DFT results

When C18H24Au2Cl2N8P2 [P-1, triclinic] is calculated with r2SCAN+rVV10, the average Au Bader charge is 0.05 e, the average C Bader charge is 0.26 e, the average P Bader charge is 2.11 e, the average N Bader charge is -1.27 e, the average H Bader charge is 0.09 e and the average Cl Bader charge is -0.56 e.

When PbHoCuSe3 [Pnma] is calculated with DFT-r2SCAN, the average Pb Bader charge is 1.07 e, the average Ho Bader charge is 1.86 e, the average Cu Bader charge is 0.30 e and the average Se Bader charge is -1.08 e.

We ran DFT-r2SCAN on Dy6Co2Al [Immm, orthorhombic] and found that its average Dy Bader charge is 0.93 e, its average Co Bader charge is -1.82 e and its average Al Bader charge is -1.91 e.

When Li8SiO6 [P63cm, hexagonal] is calculated with DFT-r2SCAN, the average Li Bader charge is 0.88 e, the average Si Bader charge is 3.29 e and the average O Bader charge is -1.72 e.